Simulation summary

r2SCAN run on MoO₃ in P1, neutral vacant O site (site 3 of 12), 32-atom cell finished: mean outward shift of the defect site's first shell of neighbours = 0.409 Å, largest shift of a host atom = 0.768 Å